Q: What does PBEsol on HSE06 geometries give for a substitutional selenium dopant next to a substitutional boron dopant (SeSi–BSi) in diamond cubic Si [Fd-3m, cubic] (charge 0, spin 1/2, about Cs symmetry, nucleus: Si with 4 Si at 2.36 to 2.37 Å, 8.09 Å from the atom with the most spin) (remark: probably depends on the cell's size)?
A: The local spin population from Voronoi analysis is 0.005 electrons.

Task: estimate the PBEsol on HSE06 geometries result for magnesium replacing silicon (MgSi) in 3C-SiC (3C polytype, charge -1, spin 1/2, about C3v symmetry, nucleus: Si with 4 C at 1.82 to 1.90 Å, 3.78 Å from the atom with the most spin, mean of 6 alike).
Answer: local spin population from Voronoi analysis 0.000 electrons

Q: What does DFT-HSE06 give for Ba on Hf's site next to F on O's site in monoclinic HfO2 [P21/c] (charge 0, spin 1/2, on the O site with 3 Hf at a mean 2.08 Å, about C1 symmetry, nucleus: F with 2 Hf at 2.06 to 2.19 Å and 1 Ba at 2.40 Å, part of the defect, 4.95 Å from the atom with the most spin) (remark: this charge is never the stable one)?
A: The local spin population from Voronoi analysis is 0.000 electrons.

Task: estimate the r2SCAN on HSE06 geometries result for a vacancy on the nitrogen sublattice next to tin replacing gallium (VN–SnGa) in wurtzite GaN [P63mc, hexagonal] (charge +1, spin 1/2, about C1 symmetry, nucleus: Sn with 3 N at 2.10 to 2.13 Å, part of the defect, 3.04 Å from the atom with the most spin).
Answer: local spin population from Voronoi analysis 0.114 electrons